{"formula": "polar orthorhombic (Pca21) Hf0.5Zr0.5O2 with Sn on 6.25% of the cation sites", "case": "(001) film at 0% biaxial strain, one quasi-random Hf15Zr15Sn2O64 cell, single domain, axis 1 the long one and 3 along the polarization as counted from fluorite", "xc": "r2SCAN+rVV10", "remark": "not checked against measurements", "stiffness coefficient C11 [GPa]": 356, "stiffness coefficient C22 [GPa]": 397, "stiffness coefficient C33 [GPa]": 383, "stiffness coefficient C23 [GPa]": 125, "stiffness coefficient C13 [GPa]": 96, "stiffness coefficient C12 [GPa]": 138}
{"formula": "Y,Ge-codoped polar orthorhombic (Pca2_1) Hf0.5Zr0.5O2 with Y on 12.5% and Ge on 6.25% of the cation sites and compensating vacancies on 3.12% of the O sites", "case": "σ = 0, Hf13Zr13Y4Ge2O62 SQS (one configuration), monodomain, direction 1 = longest axis, direction 3 = +P defined from the fluorite structure", "xc": "LDA", "remark": "not checked against measurements", "stiffness coefficient C11 [GPa]": 335, "stiffness coefficient C22 [GPa]": 377, "stiffness coefficient C33 [GPa]": 342, "stiffness coefficient C23 [GPa]": 123, "stiffness coefficient C13 [GPa]": 104, "stiffness coefficient C12 [GPa]": 137}
{"formula": "wurtzite AlN with Mg on 25% of the cation sites and Ti on 25% of the cation sites", "case": "stress-free, one quasi-random Al24Mg12Ti12N48 cell, single domain", "xc": "r2SCAN+rVV10", "remark": "not checked against measurements", "stiffness coefficient C11 [GPa]": 302, "stiffness coefficient C12 [GPa]": 138, "stiffness coefficient C13 [GPa]": 125, "stiffness coefficient C33 [GPa]": 209, "stiffness coefficient C44 [GPa]": 96}
{"formula": "polar Pca2₁ phase of Hf0.5Zr0.5O2 with 6.25 cat.% Ga and compensating vacancies on 1.56% of O sites", "case": "coherently strained (001) film, -1% biaxial, disorder represented by one Hf15Zr15Ga2O63 quasirandom cell, single ferroelectric domain, 1-axis long, 3-axis parallel to the fluorite-referenced polarization", "xc": "PBEsol", "remark": "not checked against measurements", "stiffness coefficient C11 [GPa]": 366, "stiffness coefficient C22 [GPa]": 386, "stiffness coefficient C33 [GPa]": 397, "stiffness coefficient C23 [GPa]": 140, "stiffness coefficient C13 [GPa]": 116, "stiffness coefficient C12 [GPa]": 162}
{"formula": "polar Pca2₁ phase of ZrO2 with 6.25 cat.% Lu and compensating vacancies on 1.56% of O sites", "case": "coherently strained (111) film, 0% biaxial, disorder represented by one Zr30Lu2O63 quasirandom cell, single ferroelectric domain, 1-axis long, 3-axis parallel to the fluorite-referenced polarization", "xc": "r2SCAN", "remark": "not checked against measurements", "stiffness coefficient C11 [GPa]": 343, "stiffness coefficient C22 [GPa]": 377, "stiffness coefficient C33 [GPa]": 378, "stiffness coefficient C23 [GPa]": 127, "stiffness coefficient C13 [GPa]": 105, "stiffness coefficient C12 [GPa]": 137}
{"formula": "wurtzite GaN doped with Be on 12.5% of cation sites and charge-compensated by vacancies on 4.17% of the N sites", "case": "zero stress, single Ga42Be6N46 SQS, monodomain state", "xc": "PBEsol", "remark": "not checked against measurements", "stiffness coefficient C11 [GPa]": 314, "stiffness coefficient C12 [GPa]": 119, "stiffness coefficient C13 [GPa]": 88, "stiffness coefficient C33 [GPa]": 350, "stiffness coefficient C44 [GPa]": 82}
{"formula": "wurtzite AlN with Sb on 25% of the cation sites", "case": "stress-free, one quasi-random Al36Sb12N48 cell, single domain", "xc": "HSE06", "remark": "not checked against measurements", "stiffness coefficient C11 [GPa]": 259, "stiffness coefficient C12 [GPa]": 108, "stiffness coefficient C13 [GPa]": 102, "stiffness coefficient C33 [GPa]": 306, "stiffness coefficient C44 [GPa]": 88}
{"formula": "AlN (wurtzite), Y content 33.3% of cation sites", "case": "(0001) film, equibiaxial strain -2%, one SQS realization (Al32Y16N48), single polarization domain", "xc": "LDA", "remark": "not checked against measurements", "stiffness coefficient C11 [GPa]": 257, "stiffness coefficient C12 [GPa]": 143, "stiffness coefficient C13 [GPa]": 137, "stiffness coefficient C33 [GPa]": 249, "stiffness coefficient C44 [GPa]": 58}